Computed values

Zr-for-S substitution in a freestanding 1T-phase ZrS2 monolayer by HSE06 (remark: the same atoms are lower as another defect; such sites, shapes and spins missed their lab check) -> net spin moment (charge +1) 1 μB, net spin moment (charge -1) 1 μB, net spin moment (charge -2) 0.0 μB
reaction Ru(cymene)(tmm)(g) + 14 NH3(g) → Ru(s) + 14 HCN(g) + 24 H2(g), cymene: p-cymene, tmm: trimethylenemethane by rev-vdW-DF2 (remark: this method missed its lab check, putting depositions too far uphill) -> electronic reaction energy 30.58 eV, reaction free energy with each gas at 1 bar (200 °C) 10.32 eV, reaction free energy with each gas at 1 bar (300 °C) 7.25 eV, reaction free energy with each gas at 1 bar (400 °C) 4.12 eV
α-ThSi2-type lanthanum disilicide by PBEsol (remark: not checked against measurements) -> Fermi surface area summed over both spins 25.6 Å⁻², mean Fermi velocity 6.93 ×10⁵ m/s, density of states at the Fermi level 0.541 states/(eV atom)
isolated Ru adatom on Cu(100) with 25% Mo in the top layer by RPBE (remark: not checked against measurements; the program warned about an electronic state; the added element's arrangement is assumed) -> hopping diffusion barrier in the easiest direction 1.158 eV
methylated a-SiO2 (SiOCH model) with 2.8 Si-CH3 and 1.4 OH per nm², reaction O-H* + Ru(EtCp)2 → O-Ru(EtCp)* + EtCpH (Ru(EtCp)2 = bis(ethylcyclopentadienyl)ruthenium), 1.45 nm² supercell by ωB97M-V//r2SCAN+rVV10 (remark: r2SCAN+rVV10 missed its lab check on barriers; a higher saddle may lie on the way; one patch of a glass that a learned potential made; the slab may have a lower form) -> activation barrier (from the adsorbed state) 2.35 eV, transition-state energy (relative to the separated reactants) 1.44 eV
gaseous ScBr, name: scandium monobromide by ωB97M-V without VV10//ωB97X-D3(BJ) (remark: not checked against measurements; a ground state's spin is unsure) -> mean static electronic polarizability 18.6 Å³
gas-phase reaction GaMe2(NHiPr) → GaHMe2 + HN=CMe2 by ωB97M-V//PBE0-D3(BJ) (remark: not checked against measurements) -> activation enthalpy at 298 K (one step) 138.2 kJ/mol, Gibbs energy of activation at 298 K and 1 bar (one step) 142 kJ/mol, Gibbs energy of activation at 500 K and 1 bar (one step) 143 kJ/mol, Gibbs energy of activation at 700 K and 1 bar (one step) 143 kJ/mol
isolated neutral Y–Pb diatomic system, different orbitals for different spins, lowest state found by scalar-relativistic Hartree-Fock (remark: unlike r2SCAN's) -> net number of unpaired spins (0.4 Å apart) 5, net number of unpaired spins (2.4 Å apart) 3, net number of unpaired spins (2.6 Å apart) 3
monoclinic hafnium(IV) oxide (space group No. 14), substitutional Cr on the Hf site, charge +2, spin 1, about C1 symmetry, nucleus: O with 3 Hf at 2.05 to 2.14 Å, 5.23 Å from the atom with the most spin by PBEsol on HSE06 geometries (remark: a lower, rearranged state exists; not a gapped ground state in this method) -> isotropic ¹⁷O hyperfine coupling a -4.83 MHz, axial ¹⁷O hyperfine coupling b (A∥ = a + 2b) -10.3 MHz, quadrupole coupling eQVzz/h of ¹⁷O -1.51 MHz, net spin on the atom (in its Voronoi cell) 0.133 electrons
Mo(CO)6 adsorbed on Mo(110) with an O precoverage of 9.1 nm⁻², surface cell area 1.75 nm² by r2SCAN+rVV10//rev-vdW-DF2 (remark: the same calculation in rev-vdW-DF2 missed its lab check on clean surfaces) -> adsorption energy (negative if bound) -3.83 eV, change in adsorption energy from the clean surface (positive if weaker) 1.43 eV
SiO2 on Si3N4, Si atom (bonded to 4 N at 1.68 to 1.82 Å; 0.0 Å from the defect's centre; 6.4 Å into the amorphous Si3N4 from the interface) at a Si dangling bond (backed by three N) (charge +1; 6.4 Å into the amorphous Si3N4 from the interface) in a stack by r2SCAN ΔSCF on HSE06 geometries (remark: atoms' shifts narrowly missed their lab check; one small model of the interface; the frozen core made Si's shifts 12% too large in test molecules) -> core-level Si 2p binding-energy shift (relative to the mean line inside the amorphous Si3N4 without the defect) 0.86 eV
rutile TiO2 with 2 Ti replaced by Al and 1 oxygen vacancy in a supercell of 8 formula units, most stable configuration found, (110)-oriented film, -1% in-plane biaxial strain, Cm symmetry, axes of the ideal rutile cell, a ≤ b, monodomain, fixed strain, 0 K by LDA (remark: the same calculation in r2SCAN+rVV10 missed its lab check; undoped rutile TiO2 comes out much too soft) -> mean static permittivity 33.1, static permittivity normal to the film 29.5, static permittivity along a 26.4, static permittivity along b 26.4, static permittivity along c 46.4
aqueous-phase oxidation of Ge(SiH3)2F-SiH3 (a model cluster for SiGe) with H2O2 at the Ge-Si bond, stepwise oxidative pathway, 1 M etchant, 3 added explicit waters by ωB97M-V/C-PCM//B3LYP-D4 (remark: this method missed its lab check; ωB97M-V's barriers for Ge and SiGe are far above those from measured etch rates) -> Gibbs energy barrier at 25 °C (largest rise from the reactants or any minimum reached first) 108.9 kJ/mol, log10 of the Eyring rate per bond in s⁻¹ (25 °C, 1 mol/L of etchant) -6.3
low-density amorphous InGaZnO4 (5.53 g/cm³), In atom (with a share of the trapped electrons; neighbours O at 2.14, 2.23 and 2.25 Å; nearest metal Zn at 2.67 Å; 2.87 Å from the defect) at an O vacancy holding one H (charge -1; as H on metal; the missing O was bonded to 1 In, 1 Ga and 1 Zn; nearest metals Zn at 1.8 Å, In at 2.4 Å, Ga at 2.8 Å, In at 2.9 Å and Zn at 3.0 Å) by r2SCAN (remark: not checked against measurements; a learned potential made the glass; metals trap two of the electrons, and in HSE06 such forms are almost never as stable as charge +1; includes a lasting rearrangement of the glass; without the cell's charged background, about 0.2 eV higher per unit of positive charge; with the core hole its sign may differ) -> initial-state In 1s binding-energy shift (relative to its element's mean in the defect-free film) -0.08 eV, initial-state In 1s binding-energy shift (relative to the same atom without the defect) -0.33 eV
Pt(MeCp)Me3 adsorbed on bare monoclinic ZrO2(-111), molecularly adsorbed at 0.75 per nm² by r2SCAN+rVV10 -> deformation energy of the surface 0.11 eV, deformation energy of the adsorbate 0.12 eV, interaction energy of the deformed adsorbate and surface -1.31 eV, nonlocal dispersion term of the adsorption energy -0.62 eV
amorphous SiO2 with one OH group per six Si atoms (Si36O75H6 model), reaction Si-O + NH3 → Si-NH2 + H-O of one molecule with one Si-O bond, one typical bond, r = 1.61 Å, θ(Si–O–Si) = 134°, nearest neighbors of attacked Si: 4 O, of leaving O: 2 Si by r2SCAN on r2SCAN+rVV10 geometries (remark: barely checked against measurements; the glass is a bond-switching model; probably about 0.2 eV too low, to judge by coupled cluster on molecules) -> transition-state energy (relative to the free gas and the empty glass) 2.05 eV, activation barrier (from the molecule's lowest state beside the bond) 2.23 eV
isolated neutral He–Al diatomic system, putative electronic ground state by scalar-relativistic r2SCAN -> energy of the next electron configuration found above the lowest (0.07 Å apart) 0.96 eV, energy of the next electron configuration found above the lowest (0.1 Å apart) 0.69 eV, energy of the next electron configuration found above the lowest (0.125 Å apart) 0.68 eV, energy of the next electron configuration found above the lowest (0.15 Å apart) 0.75 eV, energy of the next electron configuration found above the lowest (0.2 Å apart) 0.92 eV, energy of the next electron configuration found above the lowest (0.3 Å apart) 0.99 eV
pristine (100) surface of TiN, reaction SiH2I2 → SiH2I* + I* at a full inhibitor layer of butanethiol (bound by BuSH → C4H9S* + ½ H2; 5.6 per nm²), less one molecule per cell,, 1.78 nm² periodic slab, gas held at 10 Pa by transition-state theory on rev-vdW-DF2//r2SCAN+rVV10 (remark: not checked against measurements; from a constrained structure, not a true saddle; the product can fall back, so it assumes a further step that takes 1 s; the reference layer relaxed to a lower form; the top may be a constrained point on the way into the layer; with estimated vibrations) -> log10 of the net rate per site in s⁻¹, ignoring competing reactions (250 °C) -9.9, log10 of the net rate per site in s⁻¹, ignoring competing reactions (400 °C) -10.6, log10 of the net rate per site in s⁻¹, ignoring competing reactions (550 °C) -11.0
the reaction SiFN(CH3)2* → N(CH3)2* + SiF* on Si-terminated PtSi(011) (axes b < a < c) by optB88-vdW//rev-vdW-DF2 (remark: not checked against measurements) -> reaction energy (each species adsorbed separately) 0.05 eV
GaN in the P63mc structure containing 6.1×10²⁰ zinc impurities per cubic centimeter on 1.39% of the gallium lattice positions, periodic dopants in charge state q = 0, undoped lattice parameters from r2SCAN, w/o SOC by LAK on r2SCAN geometries (remark: not checked against measurements) -> Fermi level below the valence band edge (undoped host with as many holes in jellium) 0.103 eV
gas-phase reaction WO2 → WO + O by a collision-limit estimate on CCSD(T)//PBE0-D3(BJ) (remark: not checked against measurements; spin-orbit coupling is treated only roughly; a ground state's spin is unsure) -> log10 of an upper bound on the high-pressure rate constant in s⁻¹ (200 °C) -56.3, log10 of an upper bound on the high-pressure rate constant in s⁻¹ (300 °C) -43.6, log10 of an upper bound on the high-pressure rate constant in s⁻¹ (400 °C) -34.7
gas-phase dissociative ionization e⁻ + GeH(NMe2)2 → GeH(NMe2)⁺ + NMe2 + 2 e⁻ by r2SCAN-D4//ωB97X-D3(BJ) (remark: not checked against measurements) -> thermochemical threshold energy at 0 K 9.44 eV
gaseous P(CF3), name: (trifluoromethyl)phosphorus by ωB97M-V//ωB97X-D3(BJ) -> change in the cation's energy on relaxing from the neutral's geometry (the cation is rearranged) -2.49 eV, change in the anion's energy on relaxing from the neutral's geometry -0.15 eV
gaseous IrCl3⁻, anion of: iridium trichloride by ωB97M-V//ωB97X-D3(BJ) (remark: a ground state's spin is unsure) -> ground-state spin multiplicity 2